DFT results

Formula	Space group	System	Theory	Remark	Result
RbCl3	R-3m	-	PBEsol+D3	-	ΔHf -1.3 eV per atom
In4Ga4As3Sb5	Pmm2	Se substituting for Sb (site 2 of 5), 1 in 10	r2SCAN	doubtful	substitution energy E_sub -0.2 eV
Nb2 S7 Te1 W2	P3m1	antimony-on-tungsten substitution (site 2 of 2), on 1 of 6 sublattice sites	r²SCAN+D3(BJ)-ATM	-	substitution energy E_sub 4.3 eV
Ge4 La1 Sr1	I-4m2	-	HSE06	doubtful: it includes the strain energy of another functional's geometry	ΔHf -0.6 eV per atom
Cr2Pt6B	-	(111) film, about 14 Å thick (on the ordered crystal's own axes), with V for the outermost Cr	PBEsol	-	theoretical energy band gap 0.0 eV
V3Ru	Cmcm	(001) surface, 8.4 Å film	r2SCAN	-	mean nearest-neighbour distance 2.511 angstrom; film thickness (nucleus to nucleus) 6.207 angstrom; separation of the closest pair of atoms 2.501 angstrom
Co1 Si1 Zr1	Pnma	(010) face, 3.8 Å slab	PBEsol	-	DOS within ~0.2 eV of EF 1.098 states/eV per atom
Ba4 Bi3 Li1 O12	Im-3m	-	r2SCAN	-	atomic volume 15 Å³/atom
Au2 Cd2 Ti1 Zr3	P2_1/m	-	PET-OMat-S (machine-learned potential)	-	atomic volume 20 Å³/atom
C2 Si1 Ta1	P-4m2	neutral carbon-on-silicon antisite defect, 32-atom simulation cell	r²SCAN+SOC	-	DOS within ~0.4 eV of EF 0.255 states/eV per atom
Au1 Ga1 Sc1	P6_3/mmc	(11-20) face, 6.6 Å slab	r²SCAN+SOC	doubtful: it includes the strain energy of another functional's geometry	surface energy σ 1.6 J/m²
La2PtPd3Al4	P-4m2	-	r2SCAN	-	DOS within ~0.4 eV of EF 0.689 states/eV per atom